Calculated properties

optB88-vdW gives monoclinic Mo₂VTe₆ (C2/m, #12) a magnetization M of 0.18 μ_B/atom.
optB88-vdW gives trigonal Pt₃Ir₂Co₅ (P3m1, #156) ((0001) plane strained biaxially by +2.25%) a magnetization M of 0.92 μ_B/atom.
TM gives tetragonal FePd₆Ir (P4/mmm, #123) (remark: doubtful) a magnetization M of 0.42 μ_B/atom.
DFT-r2SCAN predicts that orthorhombic Co₃PtAl₄ (Pmmm, #47) (same cell size and shape as Ru₃PtAl₄) has a magnetization M of 0.26 μ_B/atom.
DFT (LDA) gives H4CrO2Cl2 (C2/m) (spins parallel) a magnetization M of 0.44 μ_B/atom.
v2-sregTM gives Mn2PtNi9 (P4/mmm) a magnetization M of 1.09 μ_B/atom.
DFT-r2SCAN predicts that monoclinic MgCrF₅ (C2/c, #15) (FM configuration) has a magnetization M of 0.43 μ_B/atom.
HSE06+D3(BJ) gives triclinic FeTeCl₇ (P1, #1) (external pressure of 2 GPa) a magnetization M of 0.56 μ_B/atom.
mBEEF predicts that hexagonal MoReSe₄ (P6̄m2, #187) has a magnetization M of 0.11 μ_B/atom.
DFT-PBEsol gives tetragonal CrMoN₂ (P4/mmm, #123) (external pressure of 9 GPa) a magnetization M of 0.45 μ_B/atom.
TASK predicts that trigonal Mo₂V₂STe₇ (P3m1, #156) (uniaxial strain ε = +0.5% along [0001]) has a magnetization M of 0.18 μ_B/atom.
DFT-PBEsol gives trigonal V₂MoO₆ (P3̄1m, #162) (+3.6% biaxial (0001) strain at constant perpendicular cell length) a magnetization M of 0.44 μ_B/atom.